YNi$_{2}$Pd$_{4}$ (Cmmm, orthorhombic), (001) facet / GGA-PBEsol / surface formation energy: 1.86 J/m^2
Mn$_{4}$Pd (I4/m, tetragonal), (310) facet / r²SCAN / surface formation energy: 1.63 J/m^2
TiSe$_{5}$ (Cmcm, orthorhombic), (041) facet / r2SCAN+rVV10 / surface formation energy: 0.25 J/m^2
Sc$_{3}$Pt$_{2}$In$_{3}$ (P$\bar{6}$2m, hexagonal), (30$\bar{3}$1) facet / r²SCAN / surface formation energy: 1.37 J/m^2
RuSb$_{2}$O$_{6}$ (P4$_{2}$/mnm, tetragonal), (001) facet / r²SCAN / surface formation energy: 0.70 J/m^2
HfTi$_{2}$Mn$_{8}$Zn (Cm, monoclinic), (111) facet / r²SCAN / surface formation energy: 1.97 J/m^2
Ta$_{3}$BC$_{2}$ (Pmmn, orthorhombic), (001) facet / r²SCAN / surface formation energy: 1.61 J/m^2
Cs$_{2}$SrCdI$_{6}$ (P2$_{1}$/c, monoclinic), (010) facet / r2SCAN+rVV10 / surface formation energy: 0.23 J/m^2